reaction AlH(acac)* → AlH* + acac* on Al-terminated RuAl(100), acac: acetylacetonate
functional: RPBE//rev-vdW-DF2
remark: this method puts whole depositions too far uphill
reaction energy for separately adsorbed reactants and products: 0.99 eV

CH2CN(a) → CHCN(a) + H(a) on the Mo(110) facet
functional: RPBE//rev-vdW-DF2
remark: not checked against measurements
reaction energy for separately adsorbed reactants and products: -0.18 eV

clean C54-TiSi2(001), reaction MoCl5 → MoCl4* + Cl* at a full inhibitor layer of trimethoxy(propyl)silane (bound by Si(nPr)(OMe)3 → SiC5H13O2* + CH3O*; 1.3 per nm²), less one molecule per cell,, surface cell area 1.57 nm²
functional: rev-vdW-DF2//r2SCAN+rVV10
remark: not checked against measurements; the slab has a lower form
E(adsorbed products) − E(separated reactants): -7.65 eV

the reaction CH* → C* + H* on Al/Sc-terminated Al3Sc(111) precovered with 14.6 N per nm², 1.16 nm² cell
functional: rev-vdW-DF2
remark: not checked against measurements; the surface itself rearranges; the layer rearranges into a lower form than its reference; the layer rearranges into a higher form than its reference, and a lower one may exist; the layer has a lower arrangement that the search missed; may include a further rebuilding of the surface
reaction energy for separately adsorbed reactants and products: -0.98 eV

elementary step Ti(NH)F3* → TiF3* + NH* on TiN(100) with mixed N/Ti termination
functional: rev-vdW-DF2
remark: this method puts whole depositions too far uphill
reaction energy for separately adsorbed reactants and products: 2.07 eV

the reaction CH3CH2OH* → CH3CH2O* + H* on Rh(111)
functional: optB88-vdW//rev-vdW-DF2
remark: not checked against measurements
reaction energy for separately adsorbed reactants and products: -0.19 eV

glassy AlN, reaction Al-N + HBr → Al-Br + H-N of one molecule with one Al-N bond, at one 2.06 Å bond picked as typical, with the attacked Al bonded to 4 N, and the leaving N to 5 Al at angles of 90°, 96°, 110° and 154° to the bond
functional: PBE0-D3(BJ) on r2SCAN+rVV10 geometries
remark: the same calculation in r2SCAN+rVV10 missed its lab check on reaction energies; a learned potential made the glass; other bonds change too; the search is unsure in glasses with a metal; the molecule falls apart with no barrier; the attacked bond doesn't fully break; includes a lasting rearrangement of the glass
net reaction energy E_rxn (reference: molecule in vacuum and empty glass matrix, negative values favorable): 2.87 eV

SiF3N(CH3)2* → N(CH3)2* + SiF3* reaction on silicon-terminated MnP-type RhSi(011) (axes b < a < c)
functional: RPBE//rev-vdW-DF2
remark: not checked against measurements
reaction energy for separately adsorbed reactants and products: -0.63 eV

H-covered Si(001)-2×1 with rebonded SB steps, reaction H* + H* → H2(g) (recombinative desorption) at two neighbouring rebonded atoms at a step's foot (Si-H and Si-H), 4.73 nm² cell
functional: r2SCAN+rVV10
remark: not checked against measurements
reaction energy to the separated products: 2.33 eV
ΔE(ads. products), pre-desorption reaction energy: 2.28 eV
desorption energy of the gaseous product: 0.05 eV

clean silicon (001) 2×1 surface under an equibiaxial in-plane strain of −1.5%, reaction Te (adatom) + Si (top layer) → Te (top layer) + Si (adatom) (an adatom's exchange into the top layer), 2.29 nm² supercell
functional: r2SCAN+rVV10
remark: not checked against measurements
energy of reaction: 0.80 eV

the reaction AlH(N(CH3)3)* → Al(N(CH3)3)* + H* on Ir(111)
functional: r2SCAN+rVV10//rev-vdW-DF2
remark: this method puts whole depositions too far uphill; a bond is so stretched that an adsorbate may be little more than its pieces
reaction energy for separately adsorbed reactants and products: 0.03 eV

elementary step Ti(C2H4)Br3* + * → TiBr3* + C2H4* on Al-terminated Al3Ti(110)
functional: rev-vdW-DF2
remark: this method puts whole depositions too far uphill; the program warned about an electronic state
reaction energy for separately adsorbed reactants and products: 0.41 eV